First-principles data

Within DFT-PBEsol, Ga2 In5 N1 Sb6 in No. 160 is found to have a density of states N(E) averaged over approximately E_F ± 0.4 eV of 0.152 states/eV per atom.

Within DFT-PBEsol, Ga2 La1 Ni4 Y1 in No. 187 is found to have a bulk modulus B of 95 GPa.

t-tellurium was studied in DFT-PBEsol, where its lowest Γ-point phonon frequency excluding acoustic modes (imaginary reported as negative) equals 81.00 1/cm.

Ba1 Cu2 Eu1 F2 Se2 in No. 99 ((001)-plane biaxial strain: +2%) was studied in DFT-PBEsol, where its average volume per atom equals 18.5 A^3/atom.